DFT results

| compound | space group | system | theory | result |
|---|---|---|---|---|
| LiSr2AgAs2 | P-6m2 | - | r2SCAN+rVV10 | average electron effective mass 0.09 m0 |
| Na4MgBi2 | R3m | - | r2SCAN+rVV10, fully quasi-harmonic | r2SCAN full-QHA average linear CTE at 300 K 43.8 10⁻⁶/K |
| Sb2SiO5 | C2/c | - | r2SCAN+rVV10 | lowest zone-center optical phonon frequency 64 cm⁻¹; highest Γ-point phonon frequency including LO–TO splitting 1095 cm⁻¹; minimum principal static dielectric constant ε_s,min 12.15 |
| NbO2Cl | P21/m | - | r2SCAN, of the electrons alone | birefringence Δn 0.079; refraction index 1.983 |
| ZrPtP | Pnma | wavelength: 633, thickness: 10 | PBEsol | b* 1; C* (CIE L*C*h) 2; solar absorptance α_s (flat surface) 48 %; daylight transmittance at a film thickness of 10 nm 20 %; hyperbolic bandwidth 0.00 eV; reflectance contrast between polarisations at 633 nm 3 points |
| CoSCl6 | R-3 | - | r2SCAN | mass density 2.96 g/cm3; energy relative to competing phases 187 meV per atom; cohesion energy 2.31 eV atom⁻¹ |
| LaThP2 | R-3m | - | r2SCAN | electrical resistivity due to phonon scattering at 300 K in the direction of highest conductivity, calculated with r²SCAN 15.83 uOhm cm; resistivity anisotropy ρ_max/ρ_min (r2SCAN) 1.09; electrical resistivity due to phonon scattering at 77 K, calculated with Ziman's formula and the r2SCAN functional 2.37 uOhm cm; temperature coefficient of resistivity (TCR) due to electron-phonon scattering at 300 K, calculated with r2SCAN 0.37 % per K; Drude mean free time of electrons at 300 K from the r2SCAN functional 15.3 fs; r2SCAN plasma frequency 4.37 eV |
| BaMg4P | Cmcm | - | a learned potential, on a structure that the potential relaxed and DFT didn't | MLIP-relaxed volume (no DFT relaxation) 24.07 Å^3/atom; MLIP formation energy (MLIP-relaxed structure, no DFT relaxation) -0.393 eV atom⁻¹; MLP-predicted formation energy with respect to competing phases for a structure relaxed by the MLP only, without DFT 124 meV per atom |
| Ni2GeAs | P-6m2 | - | r2SCAN | volume per atom 13.9 Å^3/atom |
| CuGa2Si2As5 | C2 | - | HSE06 | theoretical band gap 1.16 eV |
| WMoO6 | P21 | - | r2SCAN+rVV10 | theoretical band gap 2.34 eV |
| Mg2Pt3Al | P4/mmm | - | r2SCAN | formation energy from the elements -0.99 eV atom⁻¹ |
| Mg2Ni3Be | R-3m | - | a learned potential, quasi-harmonic to first order, on a structure that the potential relaxed and DFT didn't | axial thermal expansivity (1/c)(dc/dT) at 300 K from an ML potential 13.2 10⁻⁶/K |
| FeOCl-type ZrNCl | - | - | r2SCAN+rVV10, averaged at 300 K | average hole effective mass 0.76 m0 |
| RbTl2Cr3O12 | P-3 | - | r2SCAN+rVV10 | formation energy from the elements -1.65 eV atom⁻¹ |
| ScInOBr2 | Pmmn | - | r2SCAN+rVV10 | mass density 4.46 g/cm3; cohesion energy 4.62 eV atom⁻¹ |
| C15 YAl2 | - | - | phonons alone in r2SCAN, at 300 K | electron mean free path λ at 300 K (r2SCAN) 7.6 nm |
| BaMg4Cd4 | I4/mmm | - | r2SCAN+rVV10 | formation energy from the elements -0.18 eV atom⁻¹ |
| Sc2IrAu | Fm-3m | - | r2SCAN | hyperbolic bandwidth 0.00 eV; C* (CIE L*C*h) 20; CIELAB L* 72; a* (redness/greenness) 9; b* 18; smallest principal plasma frequency ħω_p 6.02 eV |
| double perovskite Sr2AlTaO6 | Fm-3m | - | G0W0 from r2SCAN | minimum direct band gap E_g (G0W0 on r2SCAN) 5.98 eV; direct QP gap minus fundamental QP gap (G_0W_0 from r2SCAN) 0.00 eV |
| ScNiPH | P3m1 | - | r2SCAN | net magnetization 0.00 μ_B/atom |
| 1T-Li2NiO2 | - | - | r2SCAN | Debye sound velocity 4.86 km/s; highest acoustic velocity v_max over all propagation directions 8.05 km/s; lowest elastic wave velocity along any direction 3.99 km/s; polycrystalline specific acoustic impedance ρv_L 31.6 MRayl; κ_min (Cahill, 300 K) 1.63 W m⁻¹ K⁻¹ |
| KNa2PO4 | Pmn21 | - | r2SCAN+rVV10 | mass density 2.67 g/cm3; energy relative to competing phases 11 meV per atom; cohesion energy 4.67 eV atom⁻¹ |
| Pt2ZrAl | P63/mmc | - | r2SCAN | net magnetization 0.00 μ_B/atom |